Calculated properties

formula, case, functional, remark, result
gaseous MgCp2(OH2), name: aquabis(cyclopentadienyl)magnesium, binary-encounter-Bethe (BEB) theory on G0W0 levels//ωB97X-D3(BJ), not checked against measurements, electron-impact ionisation rate coefficient for Maxwellian electrons at kT = 2 eV 1.9e-15 m³/s; electron-impact ionisation rate coefficient for Maxwellian electrons at kT = 3 eV 1.1e-14 m³/s; electron-impact ionisation rate coefficient for Maxwellian electrons at kT = 5 eV 5.5e-14 m³/s; electron-impact ionisation rate coefficient for Maxwellian electrons at kT = 10 eV 2.4e-13 m³/s
gaseous Sn(NEtMe)3, name: tris(ethylmethylamido)tin, binary-encounter-Bethe (BEB) theory on G0W0 levels//ωB97X-D3(BJ), not checked against measurements, electron-impact ionisation rate coefficient for Maxwellian electrons at kT = 2 eV 1.9e-15 m³/s; electron-impact ionisation rate coefficient for Maxwellian electrons at kT = 3 eV 1.1e-14 m³/s; electron-impact ionisation rate coefficient for Maxwellian electrons at kT = 5 eV 6.3e-14 m³/s; electron-impact ionisation rate coefficient for Maxwellian electrons at kT = 10 eV 3e-13 m³/s
gaseous C2F5CH2OH, "name: 2,2,3,3,3-pentafluoro-1-propanol", binary-encounter-Bethe (BEB) theory on G0W0 levels//ωB97X-D3(BJ), not checked against measurements, electron-impact ionisation rate coefficient for Maxwellian electrons at kT = 2 eV 4.9e-17 m³/s; electron-impact ionisation rate coefficient for Maxwellian electrons at kT = 3 eV 6.7e-16 m³/s; electron-impact ionisation rate coefficient for Maxwellian electrons at kT = 5 eV 7e-15 m³/s; electron-impact ionisation rate coefficient for Maxwellian electrons at kT = 10 eV 5.4e-14 m³/s
gaseous SiCl3(OH), name: trichloro(hydroxy)silane, binary-encounter-Bethe (BEB) theory on G0W0 levels//ωB97X-D3(BJ), not checked against measurements, electron-impact ionisation rate coefficient for Maxwellian electrons at kT = 2 eV 1.7e-16 m³/s; electron-impact ionisation rate coefficient for Maxwellian electrons at kT = 3 eV 1.9e-15 m³/s; electron-impact ionisation rate coefficient for Maxwellian electrons at kT = 5 eV 1.5e-14 m³/s; electron-impact ionisation rate coefficient for Maxwellian electrons at kT = 10 eV 9e-14 m³/s
gaseous AlH3(C2H4), name: (ethylene)trihydridoaluminium, binary-encounter-Bethe (BEB) theory on G0W0 levels//ωB97X-D3(BJ), not checked against measurements, electron-impact ionisation rate coefficient for Maxwellian electrons at kT = 2 eV 2.7e-16 m³/s; electron-impact ionisation rate coefficient for Maxwellian electrons at kT = 3 eV 2.4e-15 m³/s; electron-impact ionisation rate coefficient for Maxwellian electrons at kT = 5 eV 1.5e-14 m³/s; electron-impact ionisation rate coefficient for Maxwellian electrons at kT = 10 eV 7.7e-14 m³/s
gaseous NiI, name: nickel monoiodide, binary-encounter-Bethe (BEB) theory on G0W0 levels//ωB97X-D3(BJ), not checked against measurements, electron-impact ionisation rate coefficient for Maxwellian electrons at kT = 2 eV 5.5e-16 m³/s; electron-impact ionisation rate coefficient for Maxwellian electrons at kT = 3 eV 3.4e-15 m³/s; electron-impact ionisation rate coefficient for Maxwellian electrons at kT = 5 eV 1.7e-14 m³/s; electron-impact ionisation rate coefficient for Maxwellian electrons at kT = 10 eV 7.2e-14 m³/s
gaseous Ru(CO)5, name: pentacarbonylruthenium, binary-encounter-Bethe (BEB) theory on G0W0 levels//ωB97X-D3(BJ), not checked against measurements, electron-impact ionisation rate coefficient for Maxwellian electrons at kT = 2 eV 6e-16 m³/s; electron-impact ionisation rate coefficient for Maxwellian electrons at kT = 3 eV 4e-15 m³/s; electron-impact ionisation rate coefficient for Maxwellian electrons at kT = 5 eV 2.3e-14 m³/s; electron-impact ionisation rate coefficient for Maxwellian electrons at kT = 10 eV 1.2e-13 m³/s
gaseous Lu(OH)2, name: dihydroxolutetium, binary-encounter-Bethe (BEB) theory on G0W0 levels//ωB97X-D3(BJ), not checked against measurements, electron-impact ionisation rate coefficient for Maxwellian electrons at kT = 2 eV 1.1e-15 m³/s; electron-impact ionisation rate coefficient for Maxwellian electrons at kT = 3 eV 4.7e-15 m³/s; electron-impact ionisation rate coefficient for Maxwellian electrons at kT = 5 eV 1.9e-14 m³/s; electron-impact ionisation rate coefficient for Maxwellian electrons at kT = 10 eV 7.2e-14 m³/s
gaseous Ir(PF3), name: (trifluorophosphine)iridium, binary-encounter-Bethe (BEB) theory on G0W0 levels//ωB97X-D3(BJ), not checked against measurements, electron-impact ionisation rate coefficient for Maxwellian electrons at kT = 2 eV 7.2e-16 m³/s; electron-impact ionisation rate coefficient for Maxwellian electrons at kT = 3 eV 4.4e-15 m³/s; electron-impact ionisation rate coefficient for Maxwellian electrons at kT = 5 eV 2.3e-14 m³/s; electron-impact ionisation rate coefficient for Maxwellian electrons at kT = 10 eV 1e-13 m³/s
gaseous NbS2, name: niobium disulfide, binary-encounter-Bethe (BEB) theory on G0W0 levels//ωB97X-D3(BJ), not checked against measurements, electron-impact ionisation rate coefficient for Maxwellian electrons at kT = 2 eV 1.1e-15 m³/s; electron-impact ionisation rate coefficient for Maxwellian electrons at kT = 3 eV 6.9e-15 m³/s; electron-impact ionisation rate coefficient for Maxwellian electrons at kT = 5 eV 3.5e-14 m³/s; electron-impact ionisation rate coefficient for Maxwellian electrons at kT = 10 eV 1.4e-13 m³/s
gaseous PdO(OH), name: hydroxooxopalladium, binary-encounter-Bethe (BEB) theory on Hartree-Fock orbitals with an ωB97M-V threshold, not checked against measurements; its ionization threshold is unsure, electron-impact ionisation rate coefficient for Maxwellian electrons at kT = 2 eV 1.2e-16 m³/s; electron-impact ionisation rate coefficient for Maxwellian electrons at kT = 3 eV 1.1e-15 m³/s; electron-impact ionisation rate coefficient for Maxwellian electrons at kT = 5 eV 7.8e-15 m³/s
gaseous HO2, name: hydroperoxyl radical, binary-encounter-Bethe (BEB) theory on G0W0 levels//ωB97X-D3(BJ), not checked against measurements, electron-impact ionisation rate coefficient for Maxwellian electrons at kT = 2 eV 3.1e-17 m³/s; electron-impact ionisation rate coefficient for Maxwellian electrons at kT = 3 eV 3.3e-16 m³/s; electron-impact ionisation rate coefficient for Maxwellian electrons at kT = 5 eV 2.8e-15 m³/s; electron-impact ionisation rate coefficient for Maxwellian electrons at kT = 10 eV 1.8e-14 m³/s